## gas-phase reaction AlMe → Al + Me
PBE0-D3(BJ) results
remark: not checked against measurements
bond dissociation enthalpy at 298 K: 290.9 kJ/mol
reaction entropy at 298 K and 1 bar: 119 J/(mol K)

## monoclinic IGZO (InGaZnO$_4$) [P2/m, #10], point defect Cr$_{Ga}$, with its cations ordered, in its lowest form at each charge
HSE06 results
remark: the supercell may bias an open shell's anisotropy; not checked against measurements
lowest principal value of the elastic dipole (positive if it expands the crystal) (charge +1, Fermi level at the valence band top): -2.2 eV
middle principal value of the elastic dipole (positive if it expands the crystal) (charge +1, Fermi level at the valence band top): -0.4 eV
highest principal value of the elastic dipole (positive if it expands the crystal) (charge +1, Fermi level at the valence band top): 2.7 eV